Crystal & Space group & Case & Theory & Remark & Result \\
\hline
orthorhombic (Pca2_1) Hf0.5Zr0.5O2(001) ferroelectric capacitor with W(110) electrodes at zero bias & - & 8 cation planes thick, ordered alloy, bcc W strained to fit the film, abrupt single-domain model, polarization counted from cubic fluorite, with 1/2 O removed and 1/2 F added for each outermost cation at its top interface, polarized toward the top interface, at the interface that the polarization points away from & r²SCAN+rVV10 & not checked against measurements & density of atomic contacts across the interface between film-side O and electrode-side W 18.9 per nm²; smallest interatomic separation between film-side O and electrode-side W 2.06 Å; average O–W contact length (O in the film, W in the electrode) 2.18 Å; density of atomic contacts across the interface between film-side Zr and electrode-side W 13.9 per nm²; smallest interatomic separation between film-side Zr and electrode-side W 2.95 Å; average Zr–W contact length (Zr in the film, W in the electrode) 3.41 Å \\
anatase TiO2 co-doped with 1 Lu substituting for Ti and 1 interstitial H per 8 formula units & - & minimum-energy configuration among those examined, no residual stress, sp. gr. Cm & r²SCAN+rVV10 & not checked against measurements & effective CN of Lu atoms 5.8; maximum displacement d_max of Lu from its ideal site 0.05 Å; maximum displacement d_max of O from its ideal site 0.67 Å; ⟨H–X⟩ bond length 0.973 Å; minimum H bond distance d_min 0.973 Å; effective CN of H atoms 1 \\
H2 adsorbed on Rh(211) precovered with 15.0 H per nm² & - & 1.07 nm² cell & r²SCAN+rVV10//rev-vdW-DF2 & the same calculation in rev-vdW-DF2 missed its lab check on clean surfaces; a pose with a barely broken bond is lower; an adsorbed state may be short-lived; only a state on top of the layer, and a chemisorbed one may have been missed; it may split as it lands; the slab's lower magnetic state isn't used & energy of adsorption (negative = exothermic) -0.06 eV \\
gaseous Zn(NMe2)(OiPr) & - & - & PBE0-D3(BJ) & - & central-atom-to-ligand Zn-N distance 1.787 Å; central-atom-to-ligand Zn-O distance 1.762 Å; q(Zn) of the central atom, IAO 1.37 e; atoms-in-molecules (AIM) charge of the central Zn atom 1.14 e \\
amorphous InGaZnO4 & - & Ga atom (bonded to 4 O; 3.71 Å from the defect) at an O vacancy (charge +2; the missing O was bonded to 2 In, 1 Ga and 1 Zn; nearest metals Zn at 2.5 Å, In at 2.5 Å, Ga at 2.7 Å, In at 2.8 Å and Zn at 3.1 Å) & r²SCAN & not checked against measurements; a learned potential made the glass; without the cell's charged background, about 0.2 eV higher per unit of positive charge; with the core hole its sign may differ & Ga 1s BE shift (initial state only) vs. mean Ga BE of the defect-free film -0.25 eV; Ga 1s binding energy shift in the initial-state approximation, relative to the same atom without the defect 0.01 eV \\
wurtzite ZnO & P63mc & zinc–nitrogen defect pair (Zn(i)–N(O)), charge +2, spin 1/2, about C1 symmetry, nucleus: Zn with 3 O at 1.95 to 1.97 Å and 1 N at 2.09 Å, 2.09 Å from the atom with the most spin & DD-PBE0 on HSE06 geometries & - & zinc-67 nuclear quadrupole coupling constant (NQCC) 17.1 MHz; spin density integrated over the atom's Voronoi cell 0.040 electrons \\
Si-I & - & indium substitutional, defect charge -1, concentration 1e20 cm⁻³, carrier-phonon scattering not included & HSE06 (partly with r²SCAN force constants) + T-matrix and Boltzmann transport & the same calculation in r2SCAN missed its lab check on dopants that give free carriers & phononic thermal conductivity kph at 200 K 107 W/(m K); phononic thermal conductivity kph at 400 K 60.9 W/(m K); phononic thermal conductivity kph at 600 K 43.7 W/(m K) \\
wet-etch step in which aqueous OH⁻ breaks the Ge-Si bond of the SiGe cluster model Ge(GeH3)2(OH)-SiH3 & - & explicit solvation by 3 further H2O, 1 mol dm⁻³ etchant, by an associative mechanism & LC-ωPBE-D3(BJ)/SMD//B3LYP-D4 & this method missed its lab check; ωB97M-V's barriers for Ge and SiGe are far above those from measured etch rates & free energy of activation ΔG_act (25 °C, max. rise from reactants or any prior minimum) 99.2 kJ/mol; log10 of the per-bond transition state theory rate in s⁻¹ at 25 °C in 1 M etchant -4.6 \\
hexagonal SiC & P63mc & Pb_Si at the (4,4) quadruple Shockley stacking fault (4SSF) on (0001), 4H, Zhdanov sequence towards the Si face, q = 0 & PBEsol on rescaled r²SCAN geometries (VASP) & not checked against measurements & ΔE_seg = E(site nearest fault plane) − E(bulk hexagonal site) -0.008 eV \\
shorted thin-film capacitor of wurtzite-structured Al0.67Sc0.33N(0001) with Ti-terminated TiN(111) as top and bottom electrodes & - & 8 cation planes thick, ordered alloy with zigzag chains of the rarer cation, rock-salt TiN strained to fit the film, single domain, with 1/3 N added for each outermost cation at its top interface, polarized toward the top interface & PBEsol with a finer k-mesh on r²SCAN+rVV10 geometries & not checked against measurements; the electrode is strained by up to 5.6%; includes any change in the interface's reconstruction & energy of the N-enriched interface relative to the stoichiometric one (N2 reservoir at 0 K, no corrections) -2.07 eV per N added \\
α-quartz GeO2 & P3121 & Ru on Ge's site & HSE06 & a charge may not be stable; the carriers may be the host's own & highest thermodynamically stable charge state 3 e \\
clean (110) surface of tungsten & - & tetrakis(dimethylamido)hafnium adsorbed on a full inhibitor layer of methoxytrimethylsilane (bound by SiMe3(OMe) → SiC4H11O* + ½ H2; 2.7 per nm²), less one molecule per cell,, lateral cell area: 1.48 nm² & transition-state theory on optB88-vdW//r²SCAN+rVV10 & not checked against measurements; its electronic state is in doubt; with estimated vibrations & Arrhenius activation energy Ea,des for desorption of the intact molecule, T = 250 °C 1.20 eV; log10 of the molecular desorption rate constant in s⁻¹ at 150 °C 4.8; log10 of the molecular desorption rate constant in s⁻¹ at 250 °C 7.6; log10 of the molecular desorption rate constant in s⁻¹ at 350 °C 9.4 \\
β-Si3N4(0001) with 6.0 NH2 and 6.0 NH per nm² & - & band of the antisymmetric N-H stretch of NH2 bonded to Mo (mixed with the antisymmetric N-H stretch of NH2 bonded to Si; one mode per cell) at the reacting site after the step N-MoF5* + NH3 → N-MoF4(NH2)* + HF (earlier: MoF6 binds at N-H and loses F as HF; one surface proton had also moved), 1.5 nm² cell & rev-vdW-DF2 & not checked against measurements; the product may have lower forms & out-of-plane IR intensity per cell 5.2 km/mol \\
short-circuited Pt(111)/Hf0.5Zr0.5O2(111)/Pt(111) capacitor with the film in the ferroelectric Pca2_1 phase & - & 4 cation layers thick, ordered alloy, fcc Pt strained to match the film, abrupt interfaces, single domain, polarization relative to cubic fluorite & r²SCAN+rVV10 & not checked against measurements; rough, as the film has no bulk-like middle; an electrode reconstructed & fraction of the bulk out-of-plane polarization retained at the center of the film 101 % \\
the gas-phase oxidative addition MoCl4 + NH3 → MoH(NH2)Cl4 & - & - & ωB97X-D3(BJ) & a species has a lower, rearranged form & nitrogen–hydrogen distance across the broken bond in the product 3.12 Å; BO_Mayer(N–H) of the broken bond in the product 0.00; length of the newly formed Mo–N bond in the product 1.86 Å; Mo–N Mayer bond order in the product (new bond) 1.47; length of the newly formed Mo–H bond in the product 1.64 Å; Mo–H Mayer bond order in the product (new bond) 0.76 \\
clean (0001) surface of ruthenium & - & (cyclopentadienyl)tris(dimethylamido)hafnium adsorbed on a full inhibitor layer of butylamine (bound by BuNH2 → C4H10N* + ½ H2; 2.5 per nm²), less one molecule per cell,, lateral cell area: 1.57 nm² & transition-state theory on rev-vdW-DF2//r²SCAN+rVV10 & not checked against measurements; with estimated vibrations & Arrhenius activation energy Ea,des for desorption of the intact molecule, T = 250 °C 1.80 eV; log10 of the molecular desorption rate constant in s⁻¹ at 150 °C 2.3; log10 of the molecular desorption rate constant in s⁻¹ at 250 °C 6.5; log10 of the molecular desorption rate constant in s⁻¹ at 350 °C 9.2 \\
gas-phase dissociation AlH(vinyl) → Al(vinyl) + H & - & - & PBE0-D3(BJ)//ωB97X-D3(BJ) & not checked against measurements & bond dissociation energy (BDE) at 0 K 2.00 eV \\
amorphous InGaO_x (In/Ga = 1/5) & - & Ga atom (bonded to 5 O; 2.49 Å from the defect) at interstitial H (charge +1; as a hydroxyl; nearest metals In at 2.4 Å, Ga at 2.5 Å, In at 2.6 Å, Ga at 3.0 Å and Ga at 3.4 Å) & LAK on r²SCAN geometries & such values missed their lab check; a learned potential made the glass & ⁷¹Ga C_Q 17.2 MHz \\
hydroxylated bixbyite In2O3(111), with 3.4 bridging OH per nm² & - & band of the bend of OH bonded to three In (the lower in wavenumber of 2 such; 3 modes per cell), 1.8 nm² cell & PBEsol & not checked against measurements & out-of-plane IR intensity per cell 5.1 km/mol \\
amorphous SiO2 with 4.1 OH per nm², carrying the product of O-H* + Ru(EtCp)(dmpd) → O-Ru(EtCp)* + Hdmpd & - & H2 adsorbed, lateral cell area: 1.45 nm² & ωB97M-V//r²SCAN+rVV10 & not checked against measurements; one patch of a glass that a learned potential made; the precursor's own reaction is doubtful; the slab has a lower form & ΔE_ads for the molecularly adsorbed state (negative = stable) -0.42 eV \\
tetragonal LaSi2 & I41/amd & off-center substitutional Cl at the Si site & RPBE & not checked against measurements & formation energy relative to the most stable Cl site in the extreme La-rich limit, where a native defect has zero formation energy 0.00 eV; formation energy relative to the most stable Cl site in the extreme Si-rich limit, where a native defect has zero formation energy 1.09 eV; ΔEf relative to the most stable Cl site (midpoint chemical potentials) 0.00 eV \\
amorphous HfO2 with 6.7 OH per nm² & - & reaction O-H* + MoO2Cl2 → O-MoO2Cl* + HCl (first ligand exchange), 1.19 nm² cell & rev-vdW-DF2//r²SCAN+rVV10 & r2SCAN+rVV10 missed its lab check on barriers; one patch of a glass that a learned potential made; other bonds change too; the saddle may be that of another motion & activation energy of the reverse reaction starting from the adsorbed products 0.31 eV; Ea,overall incl. desorption (largest energy increase from any state to a later one) 1.08 eV \\
an extra Cl atom in amorphous Ta2N & - & in one cell, at the highest saddle of the easiest endless path, with nearby atoms Ta 2.33, Ta 2.45, Ta 2.54, N 2.55, N 2.59, Ta 2.77, Ta 2.79 Å away, without zero-point energy & RPBE on rescaled r²SCAN geometries & not checked against measurements; a saddle's energy may be too low, if the glass itself settled; an unconverged hop may be higher; for H in metallic glasses such barriers are mostly above the measured ones; a learned potential made the glass & permeability activation energy EΦ per atom referenced to Cl2(g) 2.76 eV \\
single Rh adatom on bare CoSi2(111), ending in a Si-Co-Si trilayer & - & - & r²SCAN+rVV10 & this method missed its lab check on barriers & lowest hopping diffusion barrier 1.963 eV \\